Computed values

1. indium gallium aluminum nitride In2Ga2Al3N7 (No. 8), neutral Ga-on-Al antisite defect (Ga_{Al}) (site 1 of 3), 28 atoms per supercell: HSE06 hybrid DFT mean radial displacement of the defect's first coordination shell (positive outward) 0.049 angstrom, max. displacement of host atoms 0.054 angstrom
2. cesium sodium mercury telluride CsNaHgTe2 (No. 119), neutral Na-on-Hg antisite defect (Na_{Hg}), 45 atoms per supercell: r2SCAN meta-GGA mean radial displacement of the defect's first coordination shell (positive outward) 0.155 angstrom, max. displacement of host atoms 0.157 angstrom
3. WMo2S5Te (No. 156), neutral W-on-Te antisite defect (W_{Te}), 36 atoms per supercell: r²SCAN+rVV10 mean radial displacement of the defect's first coordination shell (positive outward) -0.053 angstrom, max. displacement of host atoms 0.110 angstrom
4. ZrTi2VSi8 (Amm2), neutral Si vacancy (next to 4 Si, 2 Ti and 2 V), 36-atom cell: r2SCAN meta-GGA mean radial displacement of the defect's first coordination shell (positive outward) -0.028 angstrom, max. displacement of host atoms 0.190 angstrom
5. Mg-Ga-Sn compound Mg14GaSn (No. 38), neutral missing Mg atom (v_{Mg}) (site 6 of 7), 32 atoms per supercell: r2SCAN meta-GGA mean radial displacement of the defect's first coordination shell (positive outward) -0.038 angstrom, max. displacement of host atoms 0.183 angstrom
6. Y-Ni-In compound Y6NiIn2 (No. 189), neutral missing Y atom (v_{Y}) (14-fold site), 27 atoms per supercell: r2SCAN meta-GGA (remark: doubtful: the result may have an error that comes from the set-up or the analysis) mean radial displacement of the defect's first coordination shell (positive outward) -0.207 angstrom
7. Be-Ta compound Be17Ta2 (No. 166), neutral missing Be atom (v_{Be}) (12-fold site), 38 atoms per supercell: r2SCAN meta-GGA mean radial displacement of the defect's first coordination shell (positive outward) -0.006 angstrom, max. displacement of host atoms 0.056 angstrom
8. BaFe2C2 (I4/mmm), neutral Ba vacancy, 25-atom cell: DFT (PBEsol) mean radial displacement of the defect's first coordination shell (positive outward) -0.034 angstrom, max. displacement of host atoms 0.313 angstrom